Computed values

At the GGA-PBE level, YF2 (Fm-3m) shows a ρ of 4.79 g/cc, a decomposition energy (negative if stable) of 379 meV atom⁻¹, an E_coh per atom of 5.45 eV/atom and a density of states at the Fermi level of 0.26 per eV per atom.
According to r²SCAN, LaPt2Si2 (I4/mmm, No. 139) has a ρ of 10.60 g/cc, a decomposition energy (negative if stable) of 101 meV atom⁻¹, an E_coh per atom of 6.01 eV/atom and a density of states at the Fermi level of 0.56 per eV per atom.
At the r²SCAN+rVV10 level, Ta4C2PCl (P-3m1, No. 164) shows a ρ of 11.74 g/cc, an E_coh per atom of 7.60 eV/atom and a density of states at the Fermi level of 0.361 per eV per atom.
According to r²SCAN, Ta4FeP (P4/mcc, No. 124) has a ρ of 14.37 g/cc, a decomposition energy (negative if stable) of 99 meV atom⁻¹, an E_coh per atom of 7.02 eV/atom and a density of states at the Fermi level of 0.47 per eV per atom. When it is measured, the density is 14.45 g/cm³ (Nb4CoSi type, X-ray density, X-ray diffraction).
According to r²SCAN+rVV10, RbBa2ThAs3 (Cc, No. 9) has a ρ of 6.12 g/cc, a decomposition energy (negative if stable) of 131 meV atom⁻¹ and an E_coh per atom of 4.18 eV/atom.
At the r²SCAN+rVV10 level, Cd3B2O4F4 (C2, No. 5) shows a ρ of 5.44 g/cc, a decomposition energy (negative if stable) of 51 meV atom⁻¹ and an E_coh per atom of 4.78 eV/atom.
At the r²SCAN level, KAlSiO4 (R-3, No. 148) shows a ρ of 2.36 g/cc, a decomposition energy (negative if stable) of 88 meV atom⁻¹ and an E_coh per atom of 5.86 eV/atom. When KAlSiO4 (kalsilite, P63) is measured, the density is 2.6 g/cm³.
At the r²SCAN+rVV10 level, BiGaO3 (P4mm, No. 99) shows a ρ of 8.59 g/cc, a decomposition energy (negative if stable) of 22 meV atom⁻¹ and an E_coh per atom of 4.56 eV/atom.
According to r²SCAN, LuMgCu (P-62m, No. 189) (no spin) has a ρ of 7.26 g/cc, an E_coh per atom of 3.50 eV/atom and a density of states at the Fermi level of 0.743 per eV per atom.
According to r²SCAN, LiCu3Se3 (R-3m, No. 166) has a ρ of 5.64 g/cc, a decomposition energy (negative if stable) of 15 meV atom⁻¹, an E_coh per atom of 3.42 eV/atom and a density of states at the Fermi level of 0.42 per eV per atom.
At the GGA-PBE level, HfCoB (Pnma, No. 62) shows a ρ of 11.50 g/cc, a decomposition energy (negative if stable) of 92 meV atom⁻¹, an E_coh per atom of 6.49 eV/atom and a density of states at the Fermi level of 0.63 per eV per atom.
At the r²SCAN level, TiRu3Os2Al4 (P4/mmm, No. 123) shows a ρ of 10.25 g/cc, a decomposition energy (negative if stable) of 7 meV atom⁻¹, an E_coh per atom of 6.10 eV/atom and a density of states at the Fermi level of 0.66 per eV per atom.
At the r²SCAN+D4 level, Te2Cl (P-1) (no spin) shows a ρ of 4.74 g/cc. Measurements on Te2Cl (Pnma) find a density of 5.08 g/cm³ (single crystal, X-ray density, X-ray diffraction).
At the r²SCAN level, ZrMnBe (Cmcm, No. 63) (no spin) shows a ρ of 6.39 g/cc, an E_coh per atom of 4.24 eV/atom and a density of states at the Fermi level of 0.705 per eV per atom.
According to r²SCAN, stannic selenite (P21/c, No. 14) has a ρ of 4.57 g/cc, a decomposition energy (negative if stable) of -43 meV atom⁻¹ and an E_coh per atom of 3.95 eV/atom. Experiment gives Sn(SeO3)2 (P21/c) a density of 4.68 g/cm³ (β, monoclinic, single crystal, calculated from X-ray cell).
At the r²SCAN level, ScMoOs2B2 (P-62m, No. 189) shows a ρ of 12.43 g/cc, a decomposition energy (negative if stable) of -56 meV atom⁻¹, an E_coh per atom of 6.96 eV/atom and a density of states at the Fermi level of 0.26 per eV per atom.
At the r²SCAN level, LiMn2TaO6 (P312) shows a ρ of 6.11 g/cc and an E_coh per atom of 5.76 eV/atom.
According to GGA-PBE, KMn2F7 (C2/c, No. 15) has a ρ of 2.96 g/cc, a decomposition energy (negative if stable) of 4 meV atom⁻¹ and an E_coh per atom of 4.24 eV/atom.
According to GGA-PBE, orthorhombic barium diiodide (Pnma, No. 62) has a ρ of 4.92 g/cc and an E_coh per atom of 3.32 eV/atom. In the lab, it shows a density of 5.15 g/cm³ (orthorhombic, 298 K) and a cohesive energy of 237 kcal/mol, or 3.426 eV per atom.
At the r²SCAN level, MgIn2F4 (I4/mmm, No. 139) shows a ρ of 4.74 g/cc, a decomposition energy (negative if stable) of 115 meV atom⁻¹ and an E_coh per atom of 4.03 eV/atom.
According to r²SCAN+rVV10, Rb2VBr4Cl2 (I4/mmm, No. 139) has a ρ of 3.86 g/cc, a decomposition energy (negative if stable) of -1 meV atom⁻¹ and an E_coh per atom of 3.31 eV/atom.
At the r²SCAN+rVV10 level, CrVO3 (R-3) shows a ρ of 5.16 g/cc.
According to optB86b-vdW, gold(III) oxide chloride (Pmmn, No. 59) has a ρ of 7.06 g/cc and a decomposition energy (negative if stable) of 234 meV atom⁻¹.
According to r²SCAN+rVV10, lithium perchlorate (I-42m, No. 121) has a ρ of 2.62 g/cc, a decomposition energy (negative if stable) of 74 meV atom⁻¹ and an E_coh per atom of 3.07 eV/atom. In the lab, LiClO4 (Pnma) shows a density of 2.43 g/cm³ (given as specific gravity).
According to r²SCAN+D4, molybdenum(III) iodide (Pmmn, No. 59) has a ρ of 5.34 g/cc.
At the r²SCAN+D3 level, KHg5Br11 (C2/m) shows a ρ of 5.90 g/cc and a decomposition energy (negative if stable) of 3 meV atom⁻¹.
At the GGA-PBE level, YScAl2O6 (C2/c) shows a ρ of 3.93 g/cc, a decomposition energy (negative if stable) of 17 meV atom⁻¹ and an E_coh per atom of 6.68 eV/atom.
At the GGA-PBE level, yttrium metaborate (Ibam, No. 72) shows a ρ of 3.60 g/cc and an E_coh per atom of 6.91 eV/atom.
According to r²SCAN+U, KCoO2 (P4/nmm, No. 129) has a ρ of 3.78 g/cc and a decomposition energy (negative if stable) of -32 meV atom⁻¹. As measured, KCoO2 (P4/nmm) has a density of 3.65 g/cm³ (tetragonal, powder, directly measured, not X-ray density).
At the r²SCAN level, ZrGeSi (I41/amd, No. 141) shows a ρ of 6.07 g/cc, a decomposition energy (negative if stable) of 9 meV atom⁻¹, an E_coh per atom of 5.39 eV/atom and a density of states at the Fermi level of 0.20 per eV per atom.
At the r²SCAN level, ScNi4B2 (Cmmm, No. 65) shows a ρ of 7.03 g/cc, a decomposition energy (negative if stable) of 34 meV atom⁻¹, an E_coh per atom of 5.48 eV/atom and a density of states at the Fermi level of 0.47 per eV per atom.
At the GGA-PBE level, zirconium(IV) oxide (Cmcm, No. 63) shows a ρ of 2.66 g/cc, a decomposition energy (negative if stable) of 202 meV atom⁻¹ and an E_coh per atom of 7.37 eV/atom. Experiment gives ZrO2 (phase not stated) a density of 6000 kg/m³ (engineering ceramic) and a cohesive energy of 7.7 eV per atom (heat of atomization, solid oxide).